DFT results

compound & space group & system & theory & remark & solute–vacancy binding enthalpy at 0 K (positive when the pair is bound) [eV] \\
\hline
RhAl & Pm-3m & vacancy-assisted palladium migration, occupying the Al lattice site, associated with a missing Al atom & optB86b-vdW on r2SCAN geometries & not checked against measurements; may not be converged with the cell's size & -0.18 \\
VN & P-6m2 & vacancy-assisted lanthanum migration, occupying the V lattice site, associated with a missing V atom & RPBE on r2SCAN geometries & not checked against measurements; a structure wasn't relaxed in its final electronic state & 2.21 \\
RuAl & Pm-3m & Bi migration by the vacancy mechanism, on Ru's site, paired with a vacancy of Ru & RPBE on r2SCAN geometries & not checked against measurements; may not be converged with the cell's size & 0.29 \\
Nb2N & P-31m & vacancy-assisted indium migration, occupying the Nb lattice site, associated with a missing Nb atom & r²SCAN & not checked against measurements & 0.35 \\
Ru2Al3 & I4/mmm & vacancy-assisted beryllium migration, occupying the Ru lattice site, associated with a missing Ru atom & RPBE on r2SCAN geometries & not checked against measurements & 0.39 \\
NbC & Fm-3m & Au migration by the vacancy mechanism, on C's site, paired with a vacancy of C & PBEsol on r2SCAN geometries & not checked against measurements; the ideal crystal is unstable in this method & 0.01 \\
Ti2AlN & P63/mmc & vacancy-assisted iron migration, occupying the Al lattice site, associated with a missing Al atom & PBEsol on r2SCAN geometries & not checked against measurements & -0.05 \\
NbAl3 & I4/mmm & vacancy-assisted yttrium migration, occupying the Al lattice site, associated with a missing Al atom & r²SCAN & not checked against measurements & 0.36 \\
Ta2N & P-31m & vacancy-assisted rhodium migration, occupying the Ta lattice site, associated with a missing Ta atom & PBEsol on r2SCAN geometries & not checked against measurements & 0.47 \\
MoP & P-6m2 & vacancy-assisted hafnium migration, occupying the Mo lattice site, associated with a missing Mo atom & r²SCAN & not checked against measurements; a structure wasn't relaxed in its final electronic state & 0.05 \\
WSi2 & I4/mmm & vacancy-assisted antimony migration, occupying the Si lattice site, associated with a missing Si atom & RPBE on r2SCAN geometries & not checked against measurements; may not be converged with the cell's size & 1.00 \\
PtAl2 & Fm-3m & vacancy-assisted tantalum migration, occupying the Al lattice site, associated with a missing Al atom & RPBE on r2SCAN geometries & not checked against measurements & 0.11 \\
TiAlN2 & I41/amd & vacancy-assisted cadmium migration, ordered-alloy cell, substitutional defect at N as a complex with a N monovacancy & RPBE on r2SCAN geometries & not checked against measurements & 1.22 \\
Ti5Si3 & P63/mcm & vacancy-assisted bismuth migration, occupying the Ti lattice site, associated with a missing Ti atom & RPBE on r2SCAN geometries & not checked against measurements & 0.40 \\
NbSi2 & P6222 & vacancy-assisted copper migration, occupying the Nb lattice site, associated with a missing Nb atom & r²SCAN & not checked against measurements & 0.14 \\
V2AlC & P63/mmc & vacancy-assisted sodium migration, occupying the Al lattice site, associated with a missing Al atom & r²SCAN & not checked against measurements & -0.08 \\
TaN & P-6m2 & vacancy-assisted antimony migration, occupying the Ta lattice site, associated with a missing Ta atom & optB86b-vdW on r2SCAN geometries & not checked against measurements & 0.53 \\
NbN & P-6m2 & vacancy-assisted tin migration, occupying the Nb lattice site, associated with a missing Nb atom & PBEsol on r2SCAN geometries & not checked against measurements & 0.35 \\
Ni2Si & Pnma & vacancy-assisted sodium migration, Ni-substitutional, in a pair with V_Ni, axes chosen so that c > a > b & optB86b-vdW on r2SCAN geometries & not checked against measurements & 0.29 \\
MoSi2 & I4/mmm & vacancy-assisted magnesium migration, occupying the Si lattice site, associated with a missing Si atom & RPBE on r2SCAN geometries & not checked against measurements; may not be converged with the cell's size & -0.14 \\
Re & P63/mmc & Ca migration by the vacancy mechanism, on Re's site, paired with a vacancy of Re & r²SCAN & not checked against measurements; may not be converged with the cell's size & 1.13 \\
ZrSi2 & Cmcm & vacancy-assisted scandium migration, Zr-site substitution with a V_Zr partner, c < a < b setting & RPBE on r2SCAN geometries & not checked against measurements & -0.07 \\
OsAl & Pm-3m & vacancy-assisted rhodium migration, occupying the Os lattice site, associated with a missing Os atom & optB86b-vdW on r2SCAN geometries & not checked against measurements & 0.11 \\
RuTi & Pm-3m & vacancy-assisted osmium migration, occupying the Ti lattice site, associated with a missing Ti atom & RPBE on r2SCAN geometries & not checked against measurements; may not be converged with the cell's size & 0.23 \\
MoN & Pnma & vacancy-assisted niobium migration, replacing molybdenum, paired with a molybdenum vacancy, with b < c < a & RPBE on r2SCAN geometries & not checked against measurements; the perfect host can distort, which makes this less sure & 0.19 \\
W2C & P-31m & vacancy-assisted beryllium migration, occupying the W lattice site, associated with a missing W atom & RPBE on r2SCAN geometries & not checked against measurements & 0.11 \\
HfC & Fm-3m & vacancy-assisted silver migration, occupying the C lattice site, associated with a missing C atom & r²SCAN & not checked against measurements & 0.15 \\
AuAl2 & Fm-3m & vacancy-assisted calcium migration, occupying the Al lattice site, associated with a missing Al atom & RPBE on r2SCAN geometries & not checked against measurements; may not be converged with the cell's size & 0.69 \\
TiN & Fm-3m & vacancy-assisted bismuth migration, occupying the N lattice site, associated with a missing N atom & RPBE on r2SCAN geometries & not checked against measurements & 0.28 \\
TiB2 & P6/mmm & Ge migration by the vacancy mechanism, on Ti's site, paired with a vacancy of Ti & r²SCAN & not checked against measurements; may not be converged with the cell's size & 0.92 \\
ZrC & Fm-3m & vacancy-assisted antimony migration, occupying the Zr lattice site, associated with a missing Zr atom & RPBE on r2SCAN geometries & not checked against measurements & 2.70 \\
Ni3Si & Pm-3m & vacancy-assisted chromium migration, occupying the Ni lattice site, associated with a missing Ni atom & RPBE on r2SCAN geometries & not checked against measurements & -0.01 \\